Calculations on YInTlLaSe$_{4}$ [P2/m] with HSE06 (remark: doubtful: it includes the strain energy of another functional's geometry) yield an E$_{form}$ of -1.6 eV per atom.
Calculations on AuBa$_{2}$N [R3m] with HSE06 (remark: doubtful: it includes the strain energy of another functional's geometry) yield an E$_{form}$ of -0.5 eV per atom.